Calculated properties

With PBEsol, we obtain for the (112̄0) surface of CdZnSSe (R3m, rhombohedral) (d_slab = 6.1 Å) an ionization potential of 5.79 eV.

Calculations on Ba₂PtLiAs₂ (Amm2, orthorhombic) with vdW-DF2 (remark: doubtful) yield a DOS within ~0.4 eV of EF of 0.363 states/eV per atom.